First-principles data

* As1 Nb1 S4 in Cm, 2D sheet, layer count 2: PBEsol (remark: doubtful) work function 6.00 eV
* B2 Y1, film, in (11$\bar{2}$0) orientation,, ~10 Å thick, outermost Y replaced by Hf: PBEsol work function 4.25 eV
* WCoAl in P3112, (0001) surface, 6.4 Å film: LDA work function 4.80 eV
* Ti1 W3(100) surface in C2/m, t$_{film}$ = 4.5 Å: r2SCAN work function 4.70 eV
* Ba1 S3 Ta1(10$\bar{1}$0) surface in P6$_{3}$/mmc, t$_{film}$ = 5.9 Å: r2SCAN work function 2.68 eV
* Nb1 S1 Se1, P$_\text{Se}$ defect in a sheet, 1 out of 12: PBEsol (remark: doubtful) work function 5.70 eV
* γ-P$_{3}$N$_{5}$(100) surface, t$_{film}$ = 6.5 Å: r2SCAN work function 6.76 eV
* AlB2-type VB$_{2}$(11$\bar{2}$0) surface in P6/mmm, t$_{film}$ = 6.0 Å: r2SCAN work function 5.37 eV; vs observed: VB2 (P6/mmm): work function 3.88 eV (probably effective work function, type uncertain, thermionic emission)
* Co1 Fe2 Ni1(110) surface in P4/mmm, t$_{film}$ = 4.1 Å: PBE work function 4.74 eV
* tetragonal LaC$_{2}$(001) surface in I4/mmm, t$_{film}$ = 16.3 Å: PBEsol work function 4.20 eV
* MoSSe, Bi substituting for Mo (next to 4 S and 2 Se) in a sheet, 25% Bi: SCAN work function 5.51 eV
* Te in Pm-3m, (001) surface, 9.6 Å film: r2SCAN work function 4.55 eV; vs observed: Te (A8, P3121): work function 4.73 eV (thermionic)
* Au1 Co1 Si4(11$\bar{2}$0) surface in R$\bar{3}$m, t$_{film}$ = 7.8 Å: PBEsol work function 4.84 eV
* N3 V2 Zr1(10$\bar{1}$0) surface in P$\bar{3}$m1, t$_{film}$ = 10.4 Å: PBE work function 4.37 eV
* Cu2 Nb1 Ti1(001) surface in P2/m, t$_{film}$ = 8.8 Å: PBEsol work function 4.53 eV
* ordered Hf$_{0.25}$Zr$_{0.75}$(11$\bar{2}$0) surface in P$\bar{6}$m2, t$_{film}$ = 4.8 Å: PBE work function 3.31 eV